Simulation summary

1. hydroxylated α-Al2O3(0001) surface (15.3 bridging OH nm⁻²), reaction O-H* + TaCl5 → O-TaCl4* + HCl (first ligand exchange), periodic surface cell, 1.37 nm²: rev-vdW-DF2//r2SCAN+rVV10 (remark: r2SCAN+rVV10 missed its lab check on barriers; a lower path may exist; the path ends above the lowest product, and the step's own rise may be far lower) overall barrier height, largest energy difference between any state and a later, higher one, counting desorption 0.89 eV
2. HfZrO4 in Pc, #7, La(Zr)-Ti(Hf) complex, polar orthorhombic phase, Hf and Zr in alternate (001) planes, charge 0, spin 1/2, about C1 symmetry, nucleus: O with 1 O at 2.13 Å, 1 Hf at 2.14 Å, 2 Zr at 2.17 to 2.22 Å and 1 Ti at 2.59 Å, with the most spin: r2SCAN on HSE06 geometries (remark: a lower, rearranged state exists; in a test radical the isotropic part was over 25% off the all-electron value) isotropic hyperfine parameter a for ¹⁷O -90.0 MHz, uniaxial hyperfine constant b of the oxygen-17 nucleus (A∥ = a + 2b) -80.3 MHz
3. organosilicate glass (SiCOH) with CH3/Si = 1 (Si22C22O33H66 model), reaction Si-CH3 + HBr → Si-Br + CH4 of one molecule with one Si-CH3 bond, bond length 1.84 Å, one bond selected for a low transition-state energy, attacked Si (CN: 3 O, 1 C), leaving C (CN: 3 H, 1 Si) at 111°, 111° and 112° to the Si–C bond, before the molecule comes in: r2SCAN+rVV10 (remark: the glass is a bond-switching model) Bader charge on Si at the site of attack 3.14 e, AIM charge on the departing carbon atom -0.73 e
4. (111) face of bare aluminum, ordered monolayer of the thiol C6H6S (R-SH → RS* + ½ H2, R = phenyl), surface density 4.84 molecules per nm², 2 in each cell: rev-vdW-DF2 (remark: not checked against measurements; a thicker slab binds a little more weakly) SAM formation energy per molecule vs the unfunctionalized surface and gas-phase precursor (negative if exothermic) -1.30 eV, SAM formation energy per area vs the unfunctionalized surface and gas-phase precursor (favorable when negative) -6.3 eV/nm²
5. SiH4(ads) → SiH3(ads) + H(ads) on acac-precovered (2.6 nm⁻²) Co/Si-terminated CoSi(100), 1.56 nm² cell, acac: acetylacetonate: optB88-vdW//rev-vdW-DF2 (remark: the same calculation in rev-vdW-DF2 missed its lab check on clean surfaces' barriers; the barrier may be too high, as the path starts above the reactants' lowest state; any barrier to entering the layer is left out; the top lies below the separated reactants or products) saddle-point energy with respect to the gaseous reactant -0.38 eV
6. amorphous In-Zn oxide (In:Zn = 1:5), In atom (bonded to 5 O; 3.68 Å from the defect) at an O vacancy holding one H (charge +1; as H on metal; the missing O was bonded to 4 Zn; nearest metals Zn at 1.9 Å, Zn at 2.0 Å, Zn at 2.1 Å, Zn at 3.1 Å and Zn at 3.1 Å): LAK on r2SCAN geometries (remark: such values missed their lab check, which had only other elements; a learned potential made the glass) ¹¹⁵In quadrupolar coupling constant C_Q -188 MHz
7. silicon dangling bond back-bonded to three oxygen atoms near the interface of SiO2 with Si(110), 4.3 Å into the amorphous SiO2 from interface 2, total charge 0, reaction: Si• + HCl → Si-Cl + H: r2SCAN+rVV10 (remark: one path at one site in one model; not checked against measurements) energy of the separated products relative to the separated reactants -0.43 eV
8. lone NO molecule on free-standing monolayer h-BN with a 10-atom double-hexagon pore, one H bonded to each of its 8 edge atoms, relaxed defect not equivalent on both faces, the upper face chosen by convention: RPBE-D3(0) on r2SCAN+rVV10 geometries (remark: r2SCAN+rVV10 missed its lab check on the few such cases measured; partly strain, at r2SCAN+rVV10's lattice constant; only a gas that has settled in a well meets a barrier) permeation transition-state energy relative to the gas phase -0.077 eV
9. polar orthorhombic HfO2 doped with 3.12% Sr (cation-site basis) with both compensating (1.56%) and uncompensated (3.12%) vacancies on the O sites, cell and ions relaxed to zero stress, single Hf31SrO61 SQS cell: r2SCAN+rVV10 mass density 10.307 g/cm^3, effective polar phonon wavenumber 308 1/cm
10. the gas-phase abstraction MoHCp(CO)3 + CH3 → MoCp(CO)3 + CH4: transition-state theory with Eckart tunneling on ωB97M-V//ωB97X-D3(BJ) (remark: not checked against measurements; overstated, as the saddle lies below the reactants) base-10 logarithm of the high-pressure-limit probability of reaction per collision at 100 °C -3.6, base-10 logarithm of the high-pressure-limit probability of reaction per collision at 200 °C -3.6, base-10 logarithm of the high-pressure-limit probability of reaction per collision at 300 °C -3.5, base-10 logarithm of the high-pressure-limit probability of reaction per collision at 400 °C -3.5
11. hydroxylated α-cristobalite SiO2(101) (single silanols, 4.9 OH/nm²), C atom (in C5O5W; bonded to O and W; C-O 1.14 Å, C-W 2.05 Å; one of 4 alike) of the adsorbed product of the step W(CO)6 → W(CO)5* + CO, surface coverage 0.61 nm⁻²: r2SCAN on r2SCAN+rVV10 geometries (remark: the product may have lower forms) initial-state Bader charge of C (no core hole) 0.86 e, final-state Bader charge of C, including the core-hole charge 0.32 e, ΔN_Bader of the adsorbate (core-hole state minus ground state, overestimates charge transfer) 0.07, difference between the highest and lowest initial-state C 1s shifts of like atoms 0.11 eV
12. hydroxylated monoclinic ZrO2(-111), with 4.5 bridging OH per nm², surface O atom (bonded to 3 Zr, and to Ti of the adsorbate; 1.0 Å below the adsorbate-free surface's top heavy atom) beside the adsorbed product of the step O-H* + Ti(NMe2)4 → O-Ti(NMe2)3* + HNMe2, coverage 0.75 per nm²: r2SCAN ΔSCF on r2SCAN+rVV10 geometries (remark: its lab check passed, but had no case like this; the product may have lower forms) binding energy E_b of the oxygen 1s level with respect to the vacuum level of the surface without adsorbates (calibrated to one measured line) 534.50 eV, XPS chemical shift of O 1s from the substrate component -0.16 eV, initial-state component of the O 1s binding energy shift with respect to the substrate line -0.06 eV, final-state component of the O 1s CLS (referenced to the substrate line) -0.10 eV
13. monoclinic HfO2, Ca(Hf)-N(O) complex, charge 0, spin 1/2, on the O site with 3 Hf at a mean 2.08 Å, about C1 symmetry, nucleus: O with 1 N at 1.37 Å, 2 Hf at 2.15 to 2.16 Å and 1 Ca at 2.37 Å, 1.37 Å from the atom with the most spin: r2SCAN on HSE06 geometries C_Q(¹⁷O) -10.1 MHz, atomic spin population (Voronoi partitioning) 0.176 electrons
14. Si, As(Si)-Pt(Si) complex, lowest-energy structure taken separately for each charge: r²SCAN P_min (q = +1, E_F at VBM), lowest principal value of the elastic dipole tensor P_ij (P > 0 for expansion) -5.6 eV, middle of the three eigenvalues of the elastic dipole P, charge state q = +1, Fermi level pinned at the VBM, P > 0 for expansion -5.6 eV, elastic dipole tensor, max. principal value (q = +1, E_F at VBM, > 0 for expansion) 12.1 eV
15. IrSi in Pnma, #62, MnP prototype, b < a < c setting, [001] tensile loading, other stresses relaxed to zero: r²SCAN true axial stress σ_t under 15% tensile strain 25.9 GPa, true axial stress σ_t under 17.5% tensile strain 26.8 GPa, true axial stress σ_t under 18.8% tensile strain 26.6 GPa, true axial stress σ_t under 20% tensile strain 24.3 GPa
16. amorphous 1:1:2 indium-gallium-zinc oxide, In atom (bonded to 5 O; to 6 O without the defect; 2.27 Å from the defect) at an O vacancy (charge +2; the missing O was bonded to 2 In, 1 Ga and 1 Zn; nearest metals In at 2.3 Å, Zn at 2.5 Å, Ga at 2.8 Å, In at 2.8 Å and Ga at 3.0 Å): LAK on r2SCAN geometries (remark: such values missed their lab check, which had only other elements; a learned potential made the glass) ¹¹⁵In quadrupolar coupling constant C_Q 209 MHz
17. amorphous In-Ga-Zn oxide (In:Ga:Zn = 1:1:4), Zn atom (bonded to 3 O; to 4 O without the defect; 3.82 Å from the defect) at interstitial H (charge -1; as a hydroxyl; nearest metals Zn at 2.5 Å, Zn at 2.5 Å, In at 2.7 Å, Zn at 2.7 Å and Zn at 2.8 Å): r²SCAN (remark: not checked against measurements; a learned potential made the glass; metals trap two of the electrons, and in HSE06 such forms are almost never as stable as charge +1; includes a lasting rearrangement of the glass; without the cell's charged background, about 0.2 eV higher per unit of positive charge; with the core hole its sign may differ) initial-state Zn 1s core-level binding energy shift relative to the Zn average in the defect-free film 0.25 eV, ΔE_B(Zn 1s, initial state) with respect to the same site in the defect-free cell 0.45 eV
18. (111) face of bare platinum, ordered monolayer of the alcohol C8H18O (R-OH → RO* + ½ H2, R = octyl), surface density 3.75 molecules per nm², 1 in each cell: rev-vdW-DF2 (remark: this kind of calculation missed its lab check; such changes were mostly too negative) change in work function after coating (Δφ) -1.11 eV
19. NbSi2 in P6_222, #180, bound P–vacancy pair, with the vacancy on the Si site,, P adjacent to 5 Nb and 7 Si, including the cost of creating the vacancy, PH3 as P source with H2 as by-product, elemental reservoir for the removed Si: PBEsol on rescaled r2SCAN geometries (remark: not checked against measurements) solution energy without ZPE correction -0.20 eV, solution energy including r2SCAN zero-point energy -0.38 eV
20. MoO2I(ads) → MoOI(ads) + O(ads) on the Mo(111) surface: optB88-vdW//rev-vdW-DF2 (remark: this method puts whole depositions too far uphill; a pose with a barely broken bond is lower) energy of reaction with all species adsorbed separately 0.15 eV
21. fluorinated (110) face of rutile-phase GeO2 carrying 5.6 terminal and 5.6 bridging fluorine atoms per square nanometer, after exchange of 5.6 oxygen atoms per square nanometer for 2 F apiece, 1.07 nm^2 surface supercell: r2SCAN+rVV10 (remark: a rebuilt layer, which a real surface needn't reach; sensitive to the slab's thickness) n_bb,broken per simulation cell 7
22. a-Ta2O5, reaction Ta-O + HCl → Ta-Cl + H-O of one molecule with one Ta-O bond, single 1.89 Å bond picked for low TS energy, attacked Ta 5-fold coordinated by O, leaving O 2-fold coordinated by Ta, bond angle at that O 160°: r2SCAN on r2SCAN+rVV10 geometries (remark: not checked against measurements; a learned potential made the glass; the search is unsure in glasses with a metal) encounter complex energy relative to the infinitely separated molecule and glass 0.42 eV
23. MoCl3 + SiCl4 abstraction channel of the gas-phase MoCl4 + SiCl3 reaction: ωB97X-D3(BJ) ΔS of reaction at 1 bar and 298 K -15.6 J/(mol K), ΔZPE_rxn 2.1 kJ/mol
24. a single Al adatom at a close-packed step of Ag(100): transition-state theory on RPBE with r2SCAN+rVV10's prefactor (remark: the same calculation in r2SCAN+rVV10 missed its lab check on barriers; the prefactor is assumed, and may be tenfold off) interlayer mass-transport rate per path, exchange mechanism, downward, at 25 °C 2.6e+10 s⁻¹, interlayer mass-transport rate per path, exchange mechanism, downward, at 100 °C 7.9e+10 s⁻¹, interlayer mass-transport rate per path, exchange mechanism, downward, at 250 °C 2.8e+11 s⁻¹